Computed values

At the SevenNet-l3i5 (machine-learned potential) level, MgAgSe₂O₆ [#12] (uniaxial strain ε = -1.2% along [100]) (remark: without LO-TO splitting) shows a highest-frequency Γ mode without LO–TO splitting of 847 cm⁻¹.